Within r2SCAN meta-GGA, AuNi$_{2}$Pt$_{3}$ [P4/mmm, No. 123] is found to have a field gradient Vzz (Au) of 0.45 ×10²¹ V/m² and a field gradient's asymmetry (Au) of 0.00.
Ga$_{3}$RuSc$_{2}$ [P6$_{3}$/mmc, No. 194] was studied in r2SCAN meta-GGA, where its field gradient Vzz (Sc) equals 2.24 ×10²¹ V/m², its quadrupole coupling size (Sc) equals 11.9 MHz, its highest NQR line (Sc) equals 2.55 MHz and its field gradient Vzz (Ru) equals 0.40 ×10²¹ V/m².
Within r2SCAN meta-GGA, Mg$_{8}$Pt$_{6}$Sc [R$\bar{3}$, No. 148] is found to have a field gradient Vzz (Pt) of 10.6 ×10²¹ V/m² and a field gradient's asymmetry (Pt) of 0.40.
Within r2SCAN+rVV10, CsHgTe [Immm] is found to have a field gradient Vzz (Hg) of 57.8 ×10²¹ V/m² and a field gradient's asymmetry (Hg) of 0.22.
Within r2SCAN meta-GGA, BaInIrMg$_{2}$ [P4/mmm, No. 123] is found to have a field gradient Vzz (Ba) of -0.27 ×10²¹ V/m², a quadrupole coupling size (Ba) of 1.54 MHz and a highest NQR line (Ba) of 0.772 MHz.
AuIr$_{2}$Zn$_{3}$Zr$_{3}$ [P$\bar{6}$2m, No. 189] was studied in r2SCAN meta-GGA, where its field gradient Vzz (Ir) equals 34.0 ×10²¹ V/m² and its field gradient's asymmetry (Ir) equals 0.00.
Within r2SCAN meta-GGA, Sc8IrAg2 [C2/m] is found to have a field gradient Vzz (Ir) of -16.7 ×10²¹ V/m², a field gradient's asymmetry (Ir) of 0.05, a quadrupole coupling size (Ir) of 329 MHz and a highest NQR line (Ir) of 165 MHz.
Within r2SCAN meta-GGA, PtSrTi [P4/nmm, No. 129] is found to have a field gradient Vzz (Pt) of -18.7 ×10²¹ V/m² and a field gradient's asymmetry (Pt) of 0.00.